DFT results

Task: estimate the r2SCAN+rVV10 result for 2H-WTe2 [P63/mmc] (at 600 K).
Answer: median velocity of phonons carrying heat along the worst-conducting direction 0.88 km/s and median phonon scattering time for heat-carrying modes in the direction of poorest heat conduction 64 ps

Q: What does r²SCAN give for tetragonal ordered Hf0.5Ti0.5N [P4/mmm, no. 123] (at T = 300 K)?
A: The ω at 50% κph accumulation is 120 cm-1 and the ω at 90% κph accumulation is 178 cm-1.

Q: What does r2SCAN+U give for monoclinic Fe2P2O7 [P2_1/c, no. 14]?
A: The vibrational free energy at 50 K is 89 meV/atom, the vibrational free energy at 100 K is 88 meV/atom, the vibrational free energy at 200 K is 80 meV/atom, the vibrational free energy at 298 K is 65 meV/atom, the vibrational free energy at 600 K is -10 meV/atom and the vibrational free energy at 1000 K is -163 meV/atom.

Task: estimate the r²SCAN result for tetragonal AlZnBS4 [I-4, no. 82] (at T = 600 K).
Answer: phononic part of the thermal conductivity 6.5 W/(m K), lattice thermal conductivity without isotope scattering 6.5 W/(m K), lattice contribution to the thermal conductivity with 100 nm grains 3.4 W/(m K), lattice thermal diffusivity αL 3.1 mm²/s, ρc_v 2.08 MJ/(m³ K) and heat-capacity-weighted anharmonic phonon linewidth as a percentage of frequency 2.4

Q: What does r2SCAN+rVV10 give for orthorhombic Sc2Te3 [Immm, no. 71] (at T = 600 K)?
A: The ω at 50% κph accumulation is 46 cm-1 and the ω at 90% κph accumulation is 114 cm-1.

Q: What does r²SCAN give for monoclinic CuCaF5 [C2/c, no. 15]?
A: The calcium phonon band centre is 227 cm-1, the copper phonon band centre is 291 cm-1 and the fluorine phonon band centre is 286 cm-1.

Task: estimate the r²SCAN result for orthorhombic Sn2Pt2NbSc [Pmn2_1, no. 31].
Answer: maximum Pockels coefficient r_max 1.03 pm/V, max. electro-optic FOM (n³r) 76.6 pm/V and highest n³r normalized by the relative permittivity in the field direction 3.44 pm/V

Q: What does r2SCAN+SOC give for conduction-band electrons in orthorhombic ScMgAg2F7 [Imm2, no. 44]?
A: The thermoelectric power at 600 K and a carrier density of 1e+18 cm⁻³ is -520 μV K⁻¹, the thermoelectric power at 600 K and a carrier density of 1e+19 cm⁻³ is -324 μV K⁻¹ and the thermoelectric power at 600 K and a carrier density of 1e+20 cm⁻³ is -144 μV K⁻¹.